First-principles data

compound; space group; functional; average distance from Pb to its 6 nearest neighbors [Å]
Ca₃Pb₂Pd₆Sn; Immm, No. 71; DFT (PBEsol); 2.972
Fe2SnPb; Imm2; r2SCAN meta-GGA; 2.789